- amorphous In-Ga-Zn-O (In:Ga:Zn = 5:1:6), Zn atom (bonded to 4 O and 1 H; to 4 O without the defect; 1.91 Å from the defect) at interstitial H (charge -1; as H on metal; nearest metals In at 1.9 Å, Zn at 1.9 Å, Zn at 3.0 Å, In at 3.1 Å and In at 3.3 Å): LAK on r2SCAN geometries (remark: such values missed their lab check; a learned potential made the glass; usually not the lowest form at this charge) quadrupole coupling C_Q of ⁶⁷Zn -17.7 MHz
- amorphous InGaZnO₄ quenched at 3 K/ps, O atom (bonded to 1 Ga and 2 Zn; 3.93 Å from the defect) at an O vacancy holding two H (charge +2; as one H on metal and a hydroxyl; the missing O was bonded to 2 In and 1 Ga; nearest metals Ga at 1.9 Å, In at 2.0 Å, In at 2.3 Å, Ga at 3.3 Å and Zn at 3.6 Å): DFT (r2SCAN) (remark: such values missed their lab check; a learned potential made the glass) quadrupole coupling C_Q of ¹⁷O 5.05 MHz, field-gradient asymmetry η 0.48
- α-quartz silica (P3₂21), defect pair of carbon incorporated on the silicon sublattice and interstitial oxygen, charge -1, spin 1/2, about C1 symmetry, nucleus: O with 2 Si at 1.58 to 1.71 Å, 2.34 Å from the atom with the most spin: DD-PBE0 on HSE06 geometries (remark: this charge is never the stable one) isotropic ¹⁷O hyperfine coupling a -17.9 MHz, axial ¹⁷O hyperfine coupling b (A∥ = a + 2b) -6.13 MHz, quadrupole coupling eQVzz/h of ¹⁷O -5.55 MHz, net spin on the atom (in its Voronoi cell) 0.030 electrons
- Si (silicon) (Fd3̄m), Mg dopant at an Si lattice site, 1/2⟨110⟩{001} Lomer edge dislocation,, Burgers vector 1/2⟨110⟩, line along ⟨110⟩, glide plane (001), core structure: 5/7 ring, one defect per 15.4 Å of line: DFT (r2SCAN) (remark: not checked against measurements; the crystal between the cell's cores is strongly sheared) transition level above the bulk valence band (-1/-2, at the core) 0.46 eV, transition level above the bulk valence band (+1/0, in the bulk) 0.08 eV, transition level above the bulk valence band (0/-1, in the bulk) 0.28 eV, transition level above the bulk valence band (-1/-2, in the bulk) 0.60 eV
- amorphous gallium-zinc oxide (1:1 Ga:Zn), Zn atom (bonded to 5 O at 1.94 to 2.33 Å), quenched sample no. 2, free of defects: DFT (r2SCAN) (remark: such values missed their lab check; a learned potential made the glass) quadrupole coupling C_Q of ⁶⁷Zn 34.7 MHz, field-gradient asymmetry η 0.54
- monoclinic hafnia (P2₁/c), lithium incorporated on the hafnium sublattice, in the q = -3 charge state: DFT (r2SCAN) Bader charge of O (one atom 2.6 Å from the defect's centre) -1.32 e, Bader charge of Hf (one atom 3.0 Å from the defect's centre) 2.62 e, Bader charge of Hf (mean over 2 atoms 3.4 Å from the defect's centre) 2.62 e, Bader charge of Hf (mean over 3 atoms 3.5 Å from the defect's centre) 2.65 e, Bader charge of O (one atom 3.6 Å from the defect's centre) -1.30 e, Bader charge of O (one atom 3.7 Å from the defect's centre) -1.30 e
- the aqueous oxidation of the Si-H bond of Si(GeH3)F2-H (a cluster model of SiGe) by HO2⁻, 3 further explicit waters, etchant at 1 mol/L, multistep oxidation: ωB97M-V/C-PCM//B3LYP-D4 (remark: this method missed its lab check; no saddle was found, so a constrained structure stands in for it) Gibbs energy of the first transition state relative to the separated reactants (Si-O forms, 25 °C) 27.5 kJ/mol
- CHCC/CoAl(110) with mixed Al/Co termination: RPBE//rev-vdW-DF2 (remark: the same calculation in rev-vdW-DF2 missed its lab check) formation energy (against CH4(g) and H2(g)) 5.42 eV